{"formula": "Ge-I", "case": "B–vacancy pair, net spin 1 μB at charge 0 and 0 μB at charge -1", "xc": "HISS", "remark": "the spin is unsure; a lower electronic state was found; the pair isn't bound at some charges; such values missed their lab check", "photon energy of vertical emission on electron capture at charge 0, if radiative [eV]": 0.46, "vertical excitation energy from the defect level to the CBM, initial charge state -1 [eV]": 0.88, "vertical emission energy for radiative capture of a hole by the defect in charge state -1 [eV]": 0.18, "E_opt (vertical), hole photoionization to the valence band from charge 0 [eV]": 0.60}
{"formula": "free-standing (001) slab of polar orthorhombic (Pca21) ZrO₂ with 6 cation layers", "case": "polar axis c, 1×2 cell, with 2 × (OH⁻ added on the positive face and H⁺ added on the negative face), doped with 1 Al for Zr and 1 F for O per 53 Å² cell, dopants in the outermost cation layer at the polarization's positive face", "xc": "r2SCAN+rVV10", "remark": "not checked against measurements", "distance between the closest pair of Al and F atoms [Å]": 1.85, "mean bond-vector change far from the dopant atoms [Å]": 0.01}